First-principles data

* S substituting for Cu at the (101)[010] symmetric tilt grain boundary in θ-CuAl2, most stable site, one solute atom per 0.92 nm²: r²SCAN (remark: a lower structure of the clean boundary exists) distance from the S solute to the nearest Al atom 2.28 angstrom, distance from the S solute to the nearest Cu atom 2.88 angstrom, site volume of the S solute from Voronoi tessellation 16.1 Å³
* S substituting for Sc at the metastable form of the coincidence interface of Al3Sc(111) with N-terminated wurtzite AlN(000-1), most stable site, one solute atom per 1.16 nm², matched at 4:13 surface cells, rotated by 13.9°, AlN strained by 3.2% and 3.2%: r²SCAN (remark: an idealized interface, with no sites tried inside the AlN; the clean interface may be only metastable) distance from the S solute to the nearest Al atom 2.35 angstrom, distance from the S solute to the nearest Sc atom 2.47 angstrom, distance from the S solute to the nearest N atom 3.22 angstrom, Bader charge of the sulfur solute -1.59 e, site volume of the S solute from Voronoi tessellation 20.3 Å³